First-principles data

Q: What does r2SCAN give for the recoil ejection of I from the surface of H/Si(100)-(2×1) (1 H per dimer atom, then H → I at 1.7 nm⁻²) (kick along the outward normal to the I atom, which has 1 I-Si bond to the surface and is outermost, 1.18 nm² cell at 0 K) (remark: this method missed its lab check on differences between elements' cohesive energies)?
A: The energy required to fully detach neutral I without re-optimisation of any atomic positions is 3.07 eV.

Q: What does optB88-vdW on rev-vdW-DF2 geometries give for an ordered monolayer of the amine C6H7N (R-NH2 → RNH2*, R = phenyl) on unpassivated (110) face of rutile-structured GeO$_2$ (remark: this kind of calculation missed its lab check; sensitive to the slab's thickness; at one density or more, not every molecule is bonded to the surface)?
A: The SAM packing density with the lowest energy per adsorbate (2.8 vs 3.74 vs 4.2) is 2.80 molecules/nm².

Q: What does LAK + defect scattering theory give for interstitial H next to a vacancy of Ta in TaSi2 [P6222] (remark: not checked against measurements)?
A: The orientationally averaged specific residual resistivity (dilute limit) is 63.2 μΩ cm per at.%.

Task: estimate the r2SCAN result for an O atom (neighbours Ga at 1.90 Å (which has 4 O), In at 2.13 Å (5 O), In at 2.29 Å (6 O); 2.23 Å from the defect) at an O vacancy (charge +1; the missing O was bonded to 2 In and 1 Ga; nearest metals In at 2.0 Å, Ga at 2.0 Å, In at 2.0 Å, In at 3.5 Å and In at 3.9 Å) in amorphous ternary oxide containing indium and gallium in a mole ratio of 2 to 1 (remark: not checked against measurements; a learned potential made the glass; the structure isn't a minimum in HSE06; it may ionize in a larger cell; this form is never the stable one in HSE06).
Answer: ¹⁷O isotropic hyperfine coupling constant -46.8 MHz, smallest-magnitude principal value of the ¹⁷O hyperfine tensor -38.0 MHz, principal value of A(¹⁷O) with the second-largest magnitude -38.1 MHz and largest-magnitude ¹⁷O A-tensor principal component -64.4 MHz

Task: estimate the r2SCAN result for an O atom (bonded to 2 Ga and 2 Zn at 1.91 to 2.01 Å) in amorphous ternary oxide containing gallium and zinc in a mole ratio of 1 to 1 (defect-free, quenched sample 8) (remark: such values missed their lab check; a learned potential made the glass; the sign means little, as η is near 1).
Answer: ¹⁷O quadrupole coupling constant (C_Q) 1.93 MHz and electric-field-gradient (EFG) asymmetry η 0.95

Task: estimate the PBEsol ΔSCF on r2SCAN+rVV10 geometries result for an N atom (in C7H18NSi, which has no bond to the surface; bonded to H, 2 C and Si; donating an H bond to O) of reacted trimethyl(pyrrolidino)silane (turned into C7H18NSi (with H from the slab, with no bond to the surface)) on hydroxylated anatase TiO$_2$(001) surface (4.7 terminal OH/nm²) (coverage 0.78 per nm²) (remark: its lab check passed, but had no case like this; the real surface's full reconstruction is left out; other products may be lower).
Answer: N 1s BE (vs. E$_{vac}$ of the adsorbate-free surface, one-point calibration to experiment) 406.36 eV

Task: estimate the HSE06 ΔSCF on r2SCAN+rVV10 geometries result for a surface Hf atom (bonded to 6 O, and to F of the adsorbate; 1.0 Å below the adsorbate-free surface's top heavy atom) beside reacted SiF4 (split into F3Si (on Hf and O) and F (on Hf)) on bare, unpassivated (001) surface of the monoclinic polymorph of HfO$_2$ (coverage 0.95 per nm²) (remark: its lab check passed, but had no case like this; the surface is metastable, as it has a lower form; other products may be lower; less sure for a transition metal in a compound).
Answer: Hf 4f7/2 core-level shift with respect to the substrate line -0.01 eV

Task: estimate the r2SCAN+rVV10 result for the band of the Hf-Cl stretch of Cl bonded to Hf (2 modes per cell) at the reacting site after the step O-H* + HfCl4 → O-HfCl3* + HCl on α-cristobalite SiO2(101) with 2.4 OSiMe3 and 2.4 OH per nm² (1.6 nm² cell) (remark: not checked against measurements; one of several forms of this termination; the product may have lower forms; less sure, as it couples to atoms that were held).
Answer: out-of-plane IR intensity per cell 1.0 km/mol

Q: What does HSE06 give for the (V$_{\mathrm{O}}$–Ga$_{\mathrm{Hf}}$) defect complex in ordered Hf$_{0.5}$Zr$_{0.5}$O$_2$ [Pc, #7] (on the O site with 2 Hf + 1 Zr neighbours at a mean 2.11 Å, net spin 0 μB at charge -1 and 1 μB at charge -2)?
A: The generalized coordinate change ΔQ, charge states -1/-2 is 4.40 amu^½ Å and the maximum atomic displacement between charge states -1 and -2 is 0.44 Å.

Task: estimate the PBEsol ΔSCF on r2SCAN geometries result for Mg on Si's site next to Ti on Si's site in 4H-SiC [P63mc] (4H polytype, charge -2, on the Si site with 4 C at 1.88 to 1.89 Å, atom: Ti with 4 C at 1.91 to 2.04 Å, part of the defect) (remark: such values missed their lab check, which had only other elements).
Answer: ΔE$_B$(Ti 2p) relative to Ti_Si (q = 0) -1.10 eV

Task: estimate the HSE06-D3(BJ) on r2SCAN+rVV10 geometries result for a HfSSe (Se-Hf-S from the bottom) on HfS$_2$ bilayer midway between AbC AbC and AbC BcA stacking (sites lettered from the bottom, anions in capitals, strained to a common lattice) (remark: not checked against measurements; sensitive to the layer spacing, which this method didn't relax).
Answer: total energy referenced to the AbC AbC stacking order 36.82 meV per unit cell

Task: estimate the PBEsol result for the band of the rock of NH2 bonded to Al (2 modes per cell) at the reacting site before the step N-H* + Hf(NEtMe)4 → N-Hf(NEtMe)3* + HNEtMe on AlN(10$\bar{1}$0) slab with a single H adsorbed on every top-layer N and a single NH$_2$ on every top-layer Al (0.9 nm² cell) (remark: not checked against measurements; less sure, as it couples to atoms that were held; rough, from few k-points).
Answer: I$_{IR}$ per cell (in-plane, x + y) 350 km/mol